Calculated properties

Cd1 Mn1 Nb1 O6 Zn1 [No. 1] (collinear AFM, moments changing sign from one (100) plane to the next) was studied in r2SCAN+rVV10 (remark: doubtful: it includes the strain energy of another functional's geometry), where its energy relative to the ferromagnetic start equals -2.62 meV per Mn atom. Mn1 Se5 Ta1 [No. 11] (collinear AFM, moments changing sign from one (010) plane to the next) was studied in vdW-DF-cx (remark: doubtful: it includes the strain energy of another functional's geometry), where its energy relative to the ferromagnetic start equals -2.19 meV per Mn atom. Hg3 Mn1 Se4 [No. 215] (collinear AFM, moments changing sign from one (111) plane to the next) was studied in HSE06 (remark: doubtful: it includes the strain energy of another functional's geometry), where its energy relative to the ferromagnetic start equals 7.25 meV per Mn atom. Within rSCAN, Hg1 Mn4 O5 [No. 87] (without spin polarization) (remark: doubtful: it includes the strain energy of another functional's geometry) is found to have an energy relative to the ferromagnetic start of 2660 meV per Mn atom. C1 Hf2 Mn2 Si2 [No. 139] (without spin polarization) was studied in HISS (remark: doubtful: it includes the strain energy of another functional's geometry), where its energy relative to the ferromagnetic start equals 770.4 meV per Mn atom. Ge2 Mn1 O1 S6 Sr2 [No. 113] (collinear AFM, moments changing sign from one (100) plane to the next) was studied in HISS (remark: doubtful: it includes the strain energy of another functional's geometry), where its energy relative to the ferromagnetic start equals -2.81 meV per Mn atom. Within LDA, MnSnS4 [P2/m] (no spin) (remark: doubtful: it includes the strain energy of another functional's geometry) is found to have an energy relative to the ferromagnetic start of 414.6 meV per Mn atom. Ga2 Mn2 S5 [No. 164] (without spin polarization) was studied in LDA (remark: doubtful: it includes the strain energy of another functional's geometry), where its energy relative to the ferromagnetic start equals -121.7 meV per Mn atom. Sc5MnPd4 [P4/mmm] (no spin) was studied in WC (remark: doubtful: it includes the strain energy of another functional's geometry), where its energy relative to the ferromagnetic start equals 69.61 meV per Mn atom. Within WC, As2 Ba2 Mn1 O2 Zn2 [No. 139] (collinear AFM, moments changing sign from one (110) plane to the next) (remark: doubtful: it includes the strain energy of another functional's geometry) is found to have an energy relative to the ferromagnetic start of 33.18 meV per Mn atom. Mn3 O2 Sb2 Sr2 [No. 139] (without spin polarization) was studied in MS-PBEl (remark: doubtful: it includes the strain energy of another functional's geometry), where its energy relative to the ferromagnetic start equals 1332 meV per Mn atom. Within r2SCAN, Mn1 N3 Sr3 [No. 176] (without spin polarization) (remark: doubtful) is found to have an energy relative to the ferromagnetic start of 353.4 meV per Mn atom.